Simulation summary

We ran r²SCAN on the (11-20) WC-type HfS surface (10.1 Å slab) and found that its near-Fermi-level density of states (DOS, window half-width ≈ 0.2 eV) is 0.658 states/eV per atom. We ran r²SCAN+rVV10 on a (001) slab of barium nickel germanide (BaNiGe) (Cmce) (11.6 Å slab) and found that its near-Fermi-level density of states (DOS, window half-width ≈ 0.2 eV) is 0.919 states/eV per atom. When a (010) slab of lanthanum nitride (LaN2) (C2/c) (4.1 Å slab) is calculated with PBEsol, the near-Fermi-level density of states (DOS, window half-width ≈ 0.2 eV) is 0.868 states/eV per atom. We ran PBEsol on a (10-11) slab of Pt2Sn5 intermetallic (R-3m) (11.7 Å slab) and found that its near-Fermi-level density of states (DOS, window half-width ≈ 0.2 eV) is 0.454 states/eV per atom. When the (010) Sc7Ge2Te2 surface (Imm2) (6.9 Å slab) is calculated with PBEsol, the near-Fermi-level density of states (DOS, window half-width ≈ 0.2 eV) is 1.359 states/eV per atom. We ran PBEsol on titanium platinum germanide (TiPtGe2) (Pmc21) and found that its near-Fermi-level density of states (DOS, window half-width ≈ 0.2 eV) is 0.578 states/eV per atom. When a (110) slab of Co2ZnAl3 intermetallic (P4/mmm) (8.1 Å slab) is calculated with PBEsol, the near-Fermi-level density of states (DOS, window half-width ≈ 0.2 eV) is 0.571 states/eV per atom, the spin polarisation near the Fermi level is -7.36 % and the maximum site-projected spin moment is 0.134 μ_B. When a (110) slab of Sc2RuZn2 intermetallic (I4/mmm) (4.5 Å slab) is calculated with HISS (remark: doubtful), the near-Fermi-level density of states (DOS, window half-width ≈ 0.2 eV) is 0.602 states/eV per atom.